Compound	Space group	System	Theory	Result	expt.
aluminum fluoride	No. 227	without spin polarization	r²SCAN	crystallographic density Dx 2.50 g/cm3; cohesive energy 5.41 eV/atom	AlF3 (R-3c): density = 3.07 g/cm³ (288 to 298 K), cohesive energy = 5.3571 eV per atom (298.15 K, enthalpy of atomisation at 298 K)
santite (KB5O6(OH)4·2H2O)	-	-	r²SCAN+rVV10	crystallographic density Dx 1.82 g/cm3; cohesive energy 5.19 eV/atom	density = 1.735 g/cm³ (santite)
barium copper manganese oxide BaCuMnO3	No. 15	-	r²SCAN	crystallographic density Dx 5.46 g/cm3; E_compound − E_competing phases 179 meV/atom; cohesive energy 4.95 eV/atom	-
bilayer strontium ruthenate	No. 68	-	r²SCAN	crystallographic density Dx 6.09 g/cm3; E_compound − E_competing phases -1 meV/atom; cohesive energy 5.39 eV/atom; density of states at the Fermi energy 0.24 per eV per atom	-